First-principles data

Interstitial W in TiSi (Pnma) was studied in optB86b-vdW on r2SCAN geometries (remark: not checked against measurements; it pushes an atom of Si off its site), where its solution energy (against bulk W) equals 5.64 eV.
A substitutional Ir impurity at the Si site in niobium disilicide (NbSi₂) (P6₂22, no. 180) was studied in optB86b-vdW on r2SCAN geometries (remark: not checked against measurements), where its solution energy (against bulk Ir and bulk Si) equals 1.31 eV.
Within PBEsol on r2SCAN geometries, an interstitial Sb atom in zirconium diboride (ZrB₂) (P6/mmm, no. 191) (remark: not checked against measurements; may not be converged with the cell's size; it pushes an atom of B off its site) is found to have a solution energy (against bulk Sb) of 12.60 eV.
One Ar atom in amorphous HfAl2O5 (at one cell's lowest site, centred 0.64 Å from the nearest atom of the undisturbed glass, closest contact Ar to Al 2.63 Å) was studied in r2SCAN on r2SCAN+rVV10 geometries (remark: not checked against measurements; a learned potential made the glass; bonds of the glass change), where its solution energy (from the free gas, negative if bound) equals 1.47 eV.
Ru interstitial in a-La₂Hf₂O₇ (charge state +2, EF at midgap, averaged over the lowest-energy site of each cell) was studied in DD-PBE0 on r2SCAN geometries (remark: not checked against measurements; a learned potential made the glass; the glass settled further in some cells), where its solution energy (against a free Ru atom) equals -3.31 eV.
Within PBEsol on r2SCAN geometries, a substitutional Re impurity at the Al site in rhodium aluminide (RhAl) (Pm3̄m, no. 221) (remark: not checked against measurements) is found to have a solution energy (against bulk Re and bulk Al) of 4.38 eV.
Within PBEsol on r2SCAN geometries, a substitutional W impurity at the Ir site in iridium monosilicide (IrSi) (Pnma, no. 62) (remark: not checked against measurements) is found to have a solution energy (against bulk W and bulk Ir) of 1.74 eV.
an extra Ta atom in amorphous Al2O3 (charge 0, mean over cells' lowest sites) was studied in PBEsol on r2SCAN geometries (remark: not checked against measurements; a learned potential made the glass; this method may prefer other sites), where its solution energy (against bulk Ta) equals 4.25 eV and its solution energy (against a free Ta atom) equals -4.68 eV.
Within RPBE on r2SCAN geometries, Ir on Si's site in WSi2 (I4/mmm) (rich limits set by the pure elements or spontaneous vacancies, ignoring other compounds) (remark: not checked against measurements; may not be converged with the cell's size) is found to have a solution energy (W-rich, Ir from bulk Ir) of 1.92 eV and a solution energy (Si-rich, Ir from bulk Ir) of 2.38 eV.
Within r2SCAN+rVV10 on rescaled r2SCAN geometries, Cl trapped at a vacancy of Si in Ti5Si3 (P63/mcm) (Cl next to 9 Ti and 2 Si, including the vacancy's formation, Cl taken from HCl with release of H2, removed Si referred to the pure element) (remark: not checked against measurements) is found to have a solution energy (without zero-point energy) of 2.19 eV and a solution energy (with zero-point energy from r2SCAN) of 2.18 eV.
F trapped at a vacancy of C in Ti2CN (I41/amd) (F next to 6 Ti, one N atom moved from its own site to a site of C, including the vacancy's formation, F taken from F2 gas, removed C referred to the pure element) was studied in RPBE on rescaled r2SCAN geometries (remark: not checked against measurements), where its solution energy (without zero-point energy) equals -2.44 eV and its solution energy (with zero-point energy from r2SCAN) equals -2.43 eV.
Interstitial Ge in W2C (P-31m) was studied in RPBE on r2SCAN geometries (remark: not checked against measurements), where its solution energy (against bulk Ge) equals 5.23 eV.
an extra Fe atom in amorphous Si3N4 (charge -1, Fermi level at mid-gap, mean over cells' lowest sites) was studied in HSE06 on r2SCAN geometries (remark: not checked against measurements; a learned potential made the glass; the guest binds to a flaw of the glass in some cells; this method may prefer other sites), where its solution energy (against a free Fe atom) equals -1.70 eV.
Within PBEsol on r2SCAN geometries, a substitutional Os impurity at the Hf site in hafnium carbide (HfC) (Fm3̄m, no. 225) (rich limits from the elemental reference phases or the onset of spontaneous vacancy formation, neglecting secondary compound phases) (remark: not checked against measurements) is found to have a solution energy (Hf-rich, Os from bulk Os) of 3.46 eV and a solution energy (C-rich, Os from bulk Os) of 2.24 eV.
A substitutional Zn impurity at the Ru site in RuTi (Pm3̄m, no. 221) was studied in RPBE on r2SCAN geometries (remark: not checked against measurements), where its solution energy (against bulk Zn and bulk Ru) equals 1.36 eV.
Mg on Hf's site in HfN (Fm-3m) was studied in DFT-r2SCAN (remark: not checked against measurements), where its solution energy (against bulk Mg and bulk Hf) equals 0.58 eV.